Ta5B2P (001) surface in No. 140, outermost layer a half layer of P, subsurface 2 Ta by DFT-r2SCAN => specific surface energy 2.60 J m-2
ScPd2Sn2 (010) surface in No. 59, outermost layer ScPd2Sn2, subsurface ScPd2Sn2 by DFT-r2SCAN => specific surface energy 0.98 J m-2
copper(II) orthovanadate (001) surface in No. 14, outermost layer O (out of VO), subsurface O, V (out of VO) and Cu by DFT-r2SCAN => specific surface energy 0.77 J m-2
CoMnS2 (001) surface in No. 115, outermost layer S, subsurface CoMn by r2SCAN+rVV10 => specific surface energy 0.19 J m-2
Mg8Rh2Pd (11-1) surface in No. 12, outermost layer Mg, subsurface Mg and Mg by DFT-r2SCAN => specific surface energy 0.94 J m-2
La3AuSiS7 (11-20) surface in No. 173, outermost layer a half layer of Au2Si2S2, subsurface S by DFT-r2SCAN => specific surface energy 0.83 J m-2
Ba2SnTe2Se2 (001) surface in No. 11, outermost layer Ba, subsurface Te by r2SCAN+rVV10 => specific surface energy 0.44 J m-2
La5Zn2Sn (101) surface in No. 140, outermost layer a half layer of La, subsurface La and Zn by DFT-r2SCAN => specific surface energy 0.95 J m-2